Relaxed structures from a DFT study of Te on Ge's site at the 30° Shockley partial in Ge (Fd-3m)

They can include metastable forms and reference structures, such as a clean host or a free molecule. Learned potentials proposed many of the starting structures, and made any amorphous part.

The defect in the dipole's cell (Ge575Te, charge +1, net moment 1 μB), relaxed in r2SCAN:
576
Lattice="21.4749 -19.7064 0.976 20.3655 19.7064 -0.8394 0 0 16.0607" pbc="T T T"
Ge 12.516 9.419 -0.33
Ge 28.77 10.252 -0.289
Ge 17.223 6.143 -0.159
Ge 26.488 6.967 -0.186
Ge 26.47 9.416 -0.2
Ge 14.855 10.232 -0.212
Ge 14.885 12.701 -0.189
Ge 17.276 3.686 -0.088
Ge 24.231 3.69 -0.066
Ge 24.183 6.143 -0.131
Ge 19.544 6.958 -0.13
Ge 19.526 9.416 -0.147
Ge 21.844 10.235 -0.145
Ge 21.854 12.693 -0.117
Ge 17.223 13.515 -0.125
Ge 24.168 13.514 -0.146
Ge 24.207 15.97 -0.08
Ge 21.931 2.859 -0.043
Ge 17.286 15.976 -0.049
Ge 19.626 16.808 -0.026
Ge 19.735 -0.42 0.095
Ge 26.583 -0.449 0.115
Ge 15.197 0.404 0.077
Ge 22.031 0.404 0.08
Ge 19.882 -2.874 0.2
Ge 12.934 -0.43 0.154
Ge 28.811 0.448 0.177
Ge 12.969 -2.901 0.286
Ge 26.851 -2.888 0.31
Ge 29.323 -6.96 0.445
Ge 10.747 -6.303 0.454
Ge 10.74 -3.896 0.456
Ge 31.692 -3.63 0.544
Ge 8.41 -7.023 0.578
Ge 31.664 -6.125 0.551
Ge 6.143 -2.894 0.698
Ge 34.06 -2.838 0.88
Ge 6.207 -0.409 0.873
Ge 3.953 0.428 0.968
Ge 41.298 -0.426 1.099
Ge 39.014 0.417 1.154
Ge 4.234 2.886 1.198
Ge 34.253 -0.386 1.322
Ge 6.603 3.685 1.281
Ge 6.648 6.152 1.37
Ge 34.561 3.767 1.478
Ge 34.581 6.205 1.526
Ge 8.997 6.935 1.585
Ge 32.257 2.989 1.698
Ge 29.957 6.997 1.65
Ge 29.944 9.441 1.681
Ge 11.348 10.258 1.652
Ge 9.602 -0.654 1.79
Ge 11.435 2.809 1.756
Ge 13.754 3.669 1.837
Ge 13.712 6.135 1.752
Ge 27.658 6.163 1.81
Ge 16.041 6.956 1.833
Ge 16.031 9.419 1.81
Ge 25.311 10.23 1.817
Ge 25.313 12.679 1.842
Ge 18.452 2.861 1.946
Ge 25.399 2.869 1.943
Ge 27.693 3.71 1.882
Ge 20.709 6.137 1.888
Ge 23.02 6.958 1.877
Ge 23 9.412 1.859
Ge 18.359 10.235 1.856
Ge 18.378 12.696 1.885
Ge 20.704 13.517 1.901
Ge 20.763 3.681 1.953
Ge 20.758 15.975 1.973
Ge 23.079 16.806 1.952
Ge 16.281 -0.421 2.139
Ge 23.185 -0.425 2.107
Ge 30.071 -0.407 2.104
Ge 11.749 0.382 2.134
Ge 18.579 0.407 2.102
Ge 25.462 0.415 2.103
Ge 18.768 -16.817 2.179
Ge 21.09 -15.987 2.163
Ge 21.138 -13.528 2.242
Ge 21.053 -3.698 2.22
Ge 16.418 -2.877 2.229
Ge 23.361 -2.878 2.234
Ge 16.524 -12.689 2.295
Ge 23.464 -12.712 2.262
Ge 23.477 -10.251 2.298
Ge 16.521 -10.24 2.326
Ge 18.832 -9.423 2.29
Ge 18.805 -6.97 2.281
Ge 25.789 -6.978 2.334
Ge 14.17 -6.167 2.343
Ge 21.117 -6.153 2.275
Ge 14.126 -3.713 2.291
Ge 28.069 -3.696 2.35
Ge 11.894 -9.463 2.447
Ge 25.806 -9.44 2.35
Ge 28.118 -6.16 2.422
Ge 9.582 -3.011 2.43
Ge 30.388 -2.837 2.442
Ge 32.232 0.637 2.351
Ge 30.493 -10.285 2.52
Ge 11.88 -7.023 2.474
Ge 32.85 -6.964 2.594
Ge 7.254 -6.215 2.604
Ge 7.277 -3.777 2.65
Ge 35.197 -6.171 2.784
Ge 7.582 0.374 2.798
Ge 35.249 -3.704 2.871
Ge 37.616 -2.897 2.943
Ge 2.84 -0.427 2.967
Ge 0.559 0.417 3.022
Ge 37.897 -0.437 3.153
Ge 35.639 0.403 3.239
Ge 7.803 2.822 3.27
Ge 35.702 2.887 3.428
Ge 10.176 6.078 3.629
Ge 33.428 7.014 3.553
Ge 10.173 3.581 3.689
Ge 31.094 3.887 3.667
Ge 31.09 6.294 3.675
Ge 12.511 6.934 3.732
Ge 12.518 9.417 3.689
Ge 28.786 10.239 3.718
Ge 26.496 6.975 3.825
Ge 26.475 9.425 3.814
Ge 14.855 10.235 3.805
Ge 14.88 12.706 3.83
Ge 14.947 2.853 3.89
Ge 28.865 2.896 3.877
Ge 17.269 3.678 3.932
Ge 24.239 3.69 3.947
Ge 17.217 6.138 3.859
Ge 24.191 6.145 3.883
Ge 19.539 6.956 3.887
Ge 19.525 9.415 3.867
Ge 21.844 10.235 3.87
Ge 21.861 12.694 3.896
Ge 17.219 13.515 3.896
Ge 24.179 13.515 3.867
Ge 24.228 15.974 3.93
Ge 21.938 2.863 3.973
Ge 17.277 15.975 3.974
Ge 19.613 16.807 3.995
Ge 19.764 -0.417 4.112
Ge 26.627 -0.418 4.117
Ge 15.073 0.401 4.128
Ge 22.051 0.409 4.105
Ge 28.89 0.428 4.065
Ge 22.224 -16.818 4.162
Ge 17.639 -15.979 4.21
Ge 24.563 -15.988 4.19
Ge 17.586 -3.698 4.238
Ge 19.886 -2.872 4.216
Ge 12.765 -0.456 4.234
Ge 17.671 -13.522 4.282
Ge 24.62 -13.528 4.273
Ge 19.987 -12.703 4.259
Ge 26.96 -12.718 4.343
Ge 19.991 -10.245 4.294
Ge 15.365 -9.422 4.344
Ge 22.311 -9.429 4.301
Ge 15.341 -6.973 4.339
Ge 22.286 -6.972 4.291
Ge 17.646 -6.151 4.289
Ge 24.608 -6.159 4.325
Ge 24.548 -3.702 4.262
Ge 12.97 -2.903 4.308
Ge 26.862 -2.868 4.312
Ge 13.066 -10.262 4.423
Ge 26.984 -10.249 4.372
Ge 29.324 -9.438 4.497
Ge 29.333 -6.955 4.454
Ge 10.699 -6.173 4.478
Ge 10.682 -3.71 4.488
Ge 31.691 -3.607 4.502
Ge 8.406 -7.02 4.591
Ge 31.672 -6.101 4.553
Ge 6.187 -2.925 4.703
Ge 6.405 -0.459 4.819
Ge 34.084 -2.857 4.872
Ge 4.106 0.407 4.932
Ge 32.316 0.636 4.926
Ge 34.461 -0.422 5.222
Ge 41.246 -0.427 5.152
Ge 38.967 0.417 5.213
Ge 4.258 2.876 5.201
Ge 6.619 3.677 5.276
Ge 6.658 6.147 5.374
Ge 34.592 3.782 5.456
Ge 34.594 6.218 5.533
Ge 32.296 2.998 5.568
Ge 9.003 6.936 5.595
Ge 29.944 7.036 5.715
Ge 29.938 9.468 5.723
Ge 11.346 10.268 5.665
Ge 11.402 2.791 5.787
Ge 13.701 6.123 5.774
Ge 27.657 6.168 5.827
Ge 16.033 6.949 5.849
Ge 16.029 9.414 5.823
Ge 25.309 10.229 5.833
Ge 13.735 3.651 5.858
Ge 27.694 3.715 5.875
Ge 20.711 6.14 5.902
Ge 23.023 6.958 5.889
Ge 23 9.411 5.874
Ge 18.359 10.23 5.871
Ge 18.383 12.69 5.897
Ge 25.307 12.677 5.864
Ge 20.709 13.515 5.912
Ge 30.279 -0.364 5.966
Ge 18.458 2.863 5.96
Ge 25.406 2.871 5.96
Ge 20.768 3.684 5.968
Ge 20.767 15.974 5.98
Ge 23.091 16.808 5.959
Ge 16.315 -0.421 6.112
Ge 23.214 -0.42 6.13
Ge 18.602 0.41 6.096
Ge 25.501 0.416 6.113
Ge 18.762 -16.816 6.2
Ge 21.085 -15.983 6.184
Ge 21.058 -3.693 6.236
Ge 16.422 -2.877 6.237
Ge 23.368 -2.873 6.247
Ge 21.136 -13.524 6.259
Ge 16.534 -12.68 6.304
Ge 23.462 -12.703 6.28
Ge 16.526 -10.232 6.34
Ge 23.48 -10.242 6.313
Ge 18.837 -9.417 6.307
Ge 18.808 -6.964 6.3
Ge 25.804 -6.963 6.346
Ge 21.12 -6.148 6.292
Ge 14.132 -3.713 6.313
Ge 28.103 -3.665 6.347
Ge 11.573 0.356 6.258
Ge 11.896 -9.459 6.434
Ge 25.812 -9.428 6.366
Ge 11.885 -7.024 6.438
Ge 14.177 -6.166 6.352
Ge 28.136 -6.137 6.428
Ge 30.436 -2.803 6.423
Ge 30.495 -10.284 6.532
Ge 32.842 -6.952 6.602
Ge 7.247 -6.223 6.626
Ge 9.548 -3 6.579
Ge 7.254 -3.787 6.699
Ge 35.189 -6.166 6.805
Ge 35.239 -3.699 6.892
Ge 2.911 -0.425 6.924
Ge 7.392 0.412 6.924
Ge 37.599 -2.889 6.965
Ge 0.629 0.418 6.99
Ge 37.789 -0.421 7.203
Ge 9.528 -0.648 7.256
Ge 35.504 0.452 7.29
Ge 7.765 2.845 7.305
Ge 35.671 2.919 7.445
Ge 31.147 3.745 7.634
Ge 10.167 6.084 7.649
Ge 33.436 7.021 7.564
Ge 10.153 3.589 7.711
Ge 31.133 6.197 7.668
Ge 12.505 6.938 7.749
Ge 12.515 9.422 7.701
Ge 28.769 10.26 7.74
Ge 26.489 6.972 7.839
Ge 26.47 9.42 7.83
Ge 14.855 10.232 7.818
Ge 14.886 12.701 7.839
Ge 14.961 2.853 7.902
Ge 28.873 2.908 7.872
Ge 17.275 3.688 7.944
Ge 17.222 6.145 7.874
Ge 24.186 6.144 7.9
Ge 19.543 6.96 7.902
Ge 19.525 9.418 7.884
Ge 21.845 10.236 7.887
Ge 21.854 12.694 7.915
Ge 17.225 13.514 7.904
Ge 24.169 13.514 7.886
Ge 29.065 0.459 7.973
Ge 21.939 2.861 7.989
Ge 24.24 3.689 7.959
Ge 17.29 15.974 7.978
Ge 24.206 15.971 7.952
Ge 19.629 16.808 8.003
Ge 19.748 -0.416 8.134
Ge 26.763 -0.409 8.085
Ge 15.191 0.405 8.112
Ge 22.05 0.407 8.119
Ge 22.242 -16.817 8.168
Ge 17.627 -15.977 8.228
Ge 24.578 -15.989 8.194
Ge 19.886 -2.87 8.231
Ge 12.929 -0.43 8.187
Ge 17.667 -13.519 8.298
Ge 24.628 -13.528 8.28
Ge 19.985 -12.7 8.276
Ge 19.995 -10.242 8.309
Ge 22.315 -9.424 8.317
Ge 22.297 -6.965 8.304
Ge 17.639 -6.147 8.306
Ge 24.62 -6.15 8.336
Ge 17.583 -3.691 8.254
Ge 24.565 -3.69 8.271
Ge 12.967 -2.9 8.317
Ge 26.887 -2.861 8.311
Ge 26.968 -12.724 8.352
Ge 26.988 -10.251 8.383
Ge 13.052 -10.239 8.438
Ge 15.363 -9.423 8.359
Ge 15.333 -6.973 8.357
Ge 29.325 -9.435 8.51
Ge 29.332 -6.95 8.465
Ge 10.746 -6.3 8.485
Ge 10.739 -3.895 8.487
Ge 31.681 -3.596 8.508
Ge 8.409 -7.017 8.609
Ge 31.667 -6.094 8.568
Ge 6.143 -2.896 8.729
Ge 34.059 -2.844 8.892
Ge 6.204 -0.41 8.905
Ge 3.949 0.428 9.001
Ge 41.32 -0.427 9.123
Ge 39.045 0.42 9.169
Ge 4.234 2.886 9.229
Ge 34.346 -0.396 9.286
Ge 6.603 3.686 9.312
Ge 6.648 6.154 9.401
Ge 34.582 3.782 9.496
Ge 34.595 6.219 9.55
Ge 8.997 6.939 9.615
Ge 32.262 3.057 9.668
Ge 29.957 7.026 9.684
Ge 29.942 9.462 9.716
Ge 11.347 10.268 9.68
Ge 9.598 -0.654 9.823
Ge 11.433 2.809 9.787
Ge 13.711 6.136 9.783
Ge 27.666 6.175 9.834
Ge 16.03 9.422 9.841
Ge 25.312 10.229 9.85
Ge 13.752 3.67 9.868
Ge 27.704 3.721 9.88
Ge 20.71 6.138 9.919
Ge 16.039 6.958 9.864
Ge 23.022 6.958 9.906
Ge 23.001 9.412 9.891
Ge 18.358 10.237 9.888
Ge 18.377 12.698 9.917
Ge 25.313 12.679 9.874
Ge 20.702 13.518 9.932
Ge 30.16 -0.392 10.04
Ge 18.454 2.862 9.976
Ge 25.417 2.873 9.969
Ge 20.765 3.683 9.981
Ge 20.756 15.976 10.005
Ge 23.078 16.807 9.985
Ge 23.266 -0.416 10.119
Ge 18.579 0.409 10.131
Ge 25.575 0.419 10.083
Ge 18.778 -16.814 10.203
Ge 21.097 -15.983 10.191
Ge 21.067 -3.688 10.248
Ge 16.281 -0.42 10.17
Ge 11.745 0.382 10.166
Ge 32.321 0.684 10.155
Ge 21.142 -13.525 10.271
Ge 16.535 -12.678 10.323
Ge 23.468 -12.707 10.291
Ge 23.482 -10.245 10.327
Ge 18.84 -9.415 10.319
Ge 18.813 -6.961 10.31
Ge 21.127 -6.144 10.303
Ge 14.126 -3.71 10.322
Ge 16.418 -2.875 10.259
Ge 23.381 -2.871 10.256
Ge 16.528 -10.23 10.355
Ge 25.812 -9.432 10.379
Ge 25.8 -6.967 10.361
Ge 14.172 -6.163 10.374
Ge 28.13 -6.146 10.444
Ge 28.09 -3.679 10.358
Ge 30.413 -2.823 10.443
Ge 30.493 -10.279 10.548
Ge 11.897 -9.455 10.478
Ge 11.881 -7.018 10.505
Ge 9.581 -3.011 10.462
Ge 32.848 -6.95 10.611
Ge 7.255 -6.217 10.639
Ge 7.277 -3.779 10.683
Ge 35.198 -6.168 10.811
Ge 7.578 0.374 10.83
Ge 35.251 -3.702 10.887
Ge 37.621 -2.897 10.969
Ge 2.836 -0.426 11.004
Ge 0.553 0.417 11.06
Ge 37.94 -0.441 11.165
Ge 35.691 0.4 11.236
Ge 7.801 2.822 11.301
Ge 35.712 2.886 11.449
Ge 33.44 7.021 11.58
Ge 10.171 3.582 11.719
Ge 31.123 3.907 11.679
Ge 10.175 6.079 11.659
Ge 31.101 6.311 11.699
Ge 12.516 9.421 11.716
Ge 12.51 6.937 11.762
Ge 26.477 9.421 11.846
Ge 14.853 10.239 11.836
Ge 28.788 10.237 11.759
Ge 14.947 2.853 11.92
Ge 28.879 2.968 11.903
Ge 17.216 6.139 11.889
Ge 24.194 6.144 11.911
Ge 19.538 6.956 11.917
Ge 26.501 6.97 11.855
Ge 19.524 9.415 11.897
Ge 21.844 10.236 11.901
Ge 14.877 12.71 11.861
Ge 21.86 12.694 11.927
Ge 17.216 13.517 11.928
Ge 24.178 13.515 11.898
Ge 28.913 0.505 11.953
Ge 21.943 2.863 11.999
Ge 17.268 3.679 11.96
Ge 24.244 3.689 11.969
Ge 17.272 15.978 12.008
Ge 24.227 15.974 11.962
Ge 19.609 16.808 12.027
Ge 19.785 -0.415 12.126
Ge 22.081 0.409 12.107
Ge 22.223 -16.817 12.193
Ge 17.647 -15.976 12.233
Ge 24.562 -15.988 12.221
Ge 19.892 -2.87 12.242
Ge 26.667 -0.415 12.164
Ge 15.07 0.401 12.157
Ge 17.677 -13.519 12.31
Ge 24.62 -13.526 12.303
Ge 19.992 -12.699 12.288
Ge 19.995 -10.241 12.323
Ge 22.315 -9.425 12.331
Ge 22.292 -6.966 12.32
Ge 17.65 -6.148 12.318
Ge 17.59 -3.695 12.266
Ge 24.556 -3.694 12.29
Ge 12.97 -2.904 12.339
Ge 26.878 -2.867 12.324
Ge 12.764 -0.456 12.264
Ge 26.96 -12.716 12.373
Ge 26.985 -10.246 12.401
Ge 15.37 -9.417 12.373
Ge 15.344 -6.969 12.369
Ge 24.617 -6.154 12.352
Ge 13.071 -10.257 12.452
Ge 29.325 -9.434 12.527
Ge 29.334 -6.947 12.481
Ge 10.699 -6.173 12.511
Ge 10.682 -3.711 12.52
Ge 31.708 -3.595 12.505
Ge 8.406 -7.021 12.628
Ge 31.675 -6.098 12.583
Ge 32.526 0.712 12.629
Ge 6.186 -2.925 12.735
Ge 34.103 -2.856 12.9
Ge 6.402 -0.459 12.852
Ge 4.102 0.407 12.966
Ge 34.54 -0.434 13.226
Ge 41.232 -0.425 13.193
Ge 4.256 2.876 13.233
Ge 38.945 0.416 13.258
Ge 6.617 3.677 13.306
Ge 6.657 6.147 13.405
Ge 34.608 3.785 13.481
Ge 32.319 2.983 13.564
Ge 34.599 6.22 13.562
Ge 9.002 6.936 13.625
Ge 11.346 10.265 13.695
Ge 11.403 2.792 13.816
Ge 13.701 6.123 13.802
Ge 29.955 7.01 13.755
Ge 29.943 9.45 13.761
Ge 13.736 3.651 13.887
Ge 27.686 3.709 13.921
Ge 20.712 6.138 13.93
Ge 27.658 6.164 13.862
Ge 16.032 6.949 13.879
Ge 23.023 6.956 13.917
Ge 16.028 9.415 13.853
Ge 23 9.41 13.903
Ge 18.358 10.23 13.902
Ge 25.31 10.226 13.864
Ge 18.382 12.692 13.928
Ge 25.308 12.675 13.894
Ge 20.707 13.516 13.943
Ge 18.459 2.862 13.987
Ge 25.395 2.876 13.993
Ge 20.768 3.683 13.993
Ge 20.764 15.975 14.012
Ge 23.089 16.808 13.99
Ge 16.32 -0.423 14.134
Ge 23.203 -0.423 14.148
Te 30.409 -0.283 14.136
Ge 18.608 0.408 14.111
Ge 25.485 0.422 14.138
Ge 18.755 -16.816 14.231
Ge 21.081 -15.985 14.216
Ge 21.133 -13.526 14.291
Ge 16.539 -12.68 14.333
Ge 23.46 -12.704 14.311
Ge 23.478 -10.243 14.344
Ge 18.838 -9.418 14.337
Ge 18.807 -6.965 14.329
Ge 21.12 -6.15 14.321
Ge 14.132 -3.715 14.343
Ge 21.056 -3.694 14.264
Ge 16.423 -2.878 14.265
Ge 23.367 -2.876 14.276
Ge 11.575 0.356 14.287
Ge 16.527 -10.232 14.37
Ge 25.81 -9.432 14.397
Ge 25.796 -6.967 14.379
Ge 14.177 -6.169 14.382
Ge 28.051 -3.675 14.387
Ge 11.896 -9.466 14.466
Ge 11.885 -7.028 14.468
Ge 28.134 -6.151 14.465
Ge 30.435 -2.983 14.493
Ge 30.494 -10.284 14.562
Ge 32.842 -6.954 14.634
Ge 9.549 -3 14.61
Ge 7.247 -6.223 14.659
Ge 7.255 -3.787 14.731
Ge 35.187 -6.165 14.841
Ge 35.235 -3.696 14.933
Ge 37.592 -2.886 15.001
Ge 2.902 -0.424 14.959
Ge 0.617 0.417 15.028
Ge 7.395 0.412 14.953
Ge 9.531 -0.648 15.286
Ge 37.743 -0.416 15.253
Ge 7.766 2.845 15.334
Ge 35.44 0.458 15.362
Ge 35.658 2.921 15.486
Ge 33.426 6.997 15.596
Ge 10.154 3.589 15.741
Ge 31.156 3.64 15.684
Ge 10.167 6.083 15.678
Ge 31.135 6.124 15.702
Ge 12.505 6.936 15.778
Ge 14.963 2.852 15.931
Ge 28.843 2.888 15.929
Ge 22.236 -16.818 16.201
Ge 24.574 -15.991 16.225
Ge 17.619 -15.982 16.262
Ge 17.661 -13.524 16.331
Ge 24.625 -13.53 16.311
Ge 19.98 -12.706 16.307
Ge 19.989 -10.248 16.34
Ge 22.309 -9.433 16.349
Ge 22.285 -6.976 16.336
Ge 17.635 -6.153 16.336
Ge 17.579 -3.697 16.284
Ge 24.535 -3.71 16.308
Ge 26.966 -12.727 16.383
Ge 26.984 -10.256 16.415
Ge 15.356 -9.435 16.39
Ge 15.329 -6.983 16.387
Ge 24.606 -6.166 16.371
Ge 13.044 -10.257 16.469
Ge 29.322 -9.444 16.542
